DFT results

* SnZrCa$_{2}$N$_{4}$ (P2/m): r²SCAN wavenumber of the highest-lying longitudinal polar phonon 617 cm-1
* CuAu-I AlGaAs$_{2}$, conduction-band electrons: HSE06 + spin-orbit coupling Seebeck coefficient S at room temperature and doping concentration 1e+18 cm⁻³ -342 μV K⁻¹, Seebeck coefficient S at room temperature and doping concentration 1e+19 cm⁻³ -166 μV K⁻¹, Seebeck coefficient S at room temperature and doping concentration 1e+20 cm⁻³ -69 μV K⁻¹, Seebeck coefficient S at room temperature and doping concentration 1e+21 cm⁻³ -38 μV K⁻¹
* Hf$_{3}$O$_{3}$N$_{2}$ (Cm): r²SCAN (remark: signs depend on the cell's orientation) ionic Pockels coefficient r23 1.52 pm/V, ionic Pockels coefficient r53 -0.97 pm/V, ionic Pockels coefficient r11 0.82 pm/V, ionic Pockels coefficient r31 -0.40 pm/V, ionic Pockels coefficient r42 0.63 pm/V, ionic Pockels coefficient r62 0.59 pm/V
* InNiCuF$_{6}$ (P-31c), evaluated at temperature T = 300 K: r2SCAN+U 50% quantile of the κ$_{L}$-weighted phonon frequency distribution 50 cm-1, 90% quantile of the κ$_{L}$-weighted phonon frequency distribution 196 cm-1